{"compound": "α-cristobalite SiO2(101) surface with 4.9 single silanol groups per nm²", "system": "band of the bend of OH bonded to two Hf (mixed with the Hf-O stretch of OH bonded to two Hf; the lower in wavenumber of 2 such; one mode per cell) at the reacting site after the step Hf-O-H* + HfCl4 → Hf-O-HfCl3* + HCl (earlier: HfCl4 binds at O-H and loses Cl as HCl, then H2O replaces the grafted group's Cl with OH, releasing HCl (three times)), simulation cell of 1.6 nm²", "method": "rev-vdW-DF2", "remark": "not checked against measurements; the product may have lower forms", "infrared intensity (per cell, field normal to the surface) [km/mol]": 84}
{"compound": "otherwise H-passivated (110) surface of Si", "system": "band of the antisymmetric Si-H stretch of SiH2 bonded to Cl and Si (one mode per cell) at the reacting site after the step SiH2Cl2(g) → SiH2Cl* + Cl* (at two bonded surface atoms (bare Si and bare Si)), simulation cell of 1.3 nm²", "method": "PBEsol", "remark": "not checked against measurements; the product may have lower forms; rough, from few k-points", "infrared intensity (per cell, summed over both in-plane directions) [km/mol]": 120}
{"compound": "NH2/NH-terminated β-Si3N4(0001) (6.0 NH2 nm⁻², 6.0 NH nm⁻²)", "system": "band of the symmetric N-H stretch of weakly hydrogen-bonded NH2 bonded to Si (one mode per cell) at the reacting site after the step N-H* + SiH3(NiPr2) → N-SiH3* + HNiPr2, simulation cell of 1.5 nm²", "method": "rev-vdW-DF2", "remark": "not checked against measurements; the product may have lower forms", "infrared intensity (per cell, field normal to the surface) [km/mol]": 0.1}